Simulation summary

- SrTl2P2 (P63/mmc): DFT (LDA) energy of formation -0.40 eV per atom
- Pd4VTa3 (I4mm, no. 107): DFT (r2SCAN) energy of formation -0.31 eV per atom